First-principles data

Si (silicon), $\mathrm{Pt_{Si}}$–$\mathrm{O_{i}}$ pair, charge -1, spin 1/2, about Cs symmetry, nucleus: Si with 4 Si at 2.35 to 2.37 Å, 3.81 Å from the atom with the most spin, mean of 2 alike by HSE (remark: sensitive to the k-mesh; rough, as it's sensitive to the k-mesh; the isotropic part lacks core polarization) => isotropic hyperfine constant a(²⁹Si) -31.0 MHz, ²⁹Si dipolar hyperfine coupling T (A∥ = a$_{iso}$ + 2T) -3.51 MHz
β-silicon nitride, $\mathrm{Au_{i}}$, charge 0, spin 1/2, about C3h symmetry, nucleus: Si with 4 N at 1.73 to 1.74 Å, 3.96 Å from the atom with the most spin, mean of 6 alike by HSE (remark: the isotropic part lacks core polarization) => isotropic hyperfine constant a(²⁹Si) 0.49 MHz, ²⁹Si dipolar hyperfine coupling T (A∥ = a$_{iso}$ + 2T) -0.25 MHz
4H-silicon carbide, $\mathrm{In_{Si}}$, 4H polytype, charge 0, spin 1/2, on the hexagonal site of Si, about C1 symmetry, nucleus: Si with 4 C at 1.85 to 1.89 Å, 1.85 Å from the atom with the most spin by r2SCAN on HSE06 geometries (remark: the isotropic part lacks core polarization) => isotropic hyperfine constant a(²⁹Si) 16.3 MHz, ²⁹Si dipolar hyperfine coupling T (A∥ = a$_{iso}$ + 2T) 0.31 MHz